Computed values

Formula, Space group, System, Functional, Result
In4Au, #12, -, PBE+SOC, density of states within about 0.2 eV of the Fermi level 0.419 states/eV per atom
HgNa2O2, #139, "biaxial ε∥ = +1.6%, (001) plane", PET-OMat-S (machine-learned potential), "energy relative to the unstrained cell 1.952 meV/atom; mean in-plane stress, positive in tension 1.163 GPa"
inverse perovskite SnCa3O, -, under +6.75% shear between [001] and [110], SevenNet-l3i5 (machine-learned potential), lowest optical phonon at the zone centre (negative if imaginary) 89.38 cm⁻¹
Ag2Ni3Sn2, C2/m, -, rSCAN, density of states within about 0.2 eV of the Fermi level 0.568 states/eV per atom
Zn3Pt3As2, #25, -, PBE, density of states within about 0.2 eV of the Fermi level 0.436 states/eV per atom
ordered CdS0.5Se0.5, #156, -, HSE06@PBE, calculated smallest direct gap 1.587 eV
ordered AlP0.5As0.5, #115, -, PBE, lowest optical phonon at the zone centre (negative if imaginary) 120.9 cm⁻¹; mean electronic relative permittivity 8.798; long-wavelength refractive index (mean over directions) 2.966
ordered In0.25Ga0.25Al0.5N, #156, under uniaxial strain of +1% in the [1-100] direction, PBEsol, mean transverse strain -0.251 %